Computed values

Calculations on Mg2CdZnS4 (space group R3m) with r²SCAN yield a calculated E_g of 2.5 eV.
With r²SCAN, we obtain for Sc3RhGa2 (space group P4/mmm) an electronic density of states near the Fermi level (within about 0.2 eV) of 0.436 states/eV per atom, a direction-averaged Drude plasma frequency of 3.980 eV, a ħω_p,ab of 4.169 eV, an unscreened plasma frequency along c of 3.574 eV, a direction-averaged ρλ of 16.30 10⁻¹⁶ Ω m² and a product of resistivity and electron mean free path in the ab plane of 14.59 10⁻¹⁶ Ω m².
Calculations on Sc2CuAl (space group Amm2) with GGA-PBEsol yield an average volume per atom of 18 Å3/atom.
With HISS, we obtain for YTiGe (space group P4/nmm) a lowest optical phonon frequency at Γ (imaginary shown as negative) of 117.3 cm^-1.
With PET-OMat-S (machine-learned potential), we obtain for TaRh2Ni (space group P4/mmm) a formation energy of -0.5 eV/atom.
With GGA-PBEsol, we obtain for BaSr3I4Br4 (space group Pm) a polycrystalline P-wave velocity of 3.109 km s⁻¹, a speed of sound (shear waves, polycrystal) of 1.643 km s⁻¹ and a θ_D from elastic constants of 170.4 K.
Calculations on SiTiN2O (space group I4mm) with r²SCAN yield a formation energy of -1.7 eV/atom.
With SevenNet-l3i5 (machine-learned potential), we obtain for AgSnGaF6 (space group P3) ((0001) plane strained biaxially by -1.5%) an average volume per atom of 15 Å3/atom.